Simulation summary

SnHgS2 (space group P-1) by DFT-PBEsol -> calculated band gap E_g 0.00 eV